{"compound": "Ga3AlAs4", "space_group": "P-4m2", "system": "+2% biaxial strain in the (001) plane", "method": "r2SCAN+D3(BJ)", "remark": "without LO-TO splitting", "top optical phonon [cm⁻¹]": 376}
{"compound": "Te2 W1", "system": "free-standing 2D crystal", "method": "HSE03", "calculated band gap [eV]": 1.4}
{"compound": "ZrSi5N8", "space_group": "Pm", "method": "GGA-PBE", "calculated smallest direct gap [eV]": 2.706}
{"compound": "Ge1 Ti1", "space_group": "Fm-3m, #225", "method": "GGA-PBEsol", "energy of formation [eV per atom]": -0.5}
{"compound": "Ag1 Cr1 Mo3 O8", "space_group": "Cm, #8", "method": "PBE+U", "energy of formation [eV per atom]": -1.8}
{"compound": "α-LiAlO2", "system": "+0.8% strain applied along the [1-100] axis", "method": "vdW-DF-C09", "lowest optical phonon at the zone centre (negative if imaginary) [cm⁻¹]": 262.2}
{"compound": "Cr1 Mo1 O6", "space_group": "P4/mmm, #123", "method": "CHGNet 0.3.0 (machine-learned potential)", "lowest optical phonon at the zone centre (negative if imaginary) [cm⁻¹]": -256.8}
{"compound": "La1 O3 Y1", "space_group": "P3m1, #156", "method": "GGA-PBE", "energy of formation [eV per atom]": -3.4}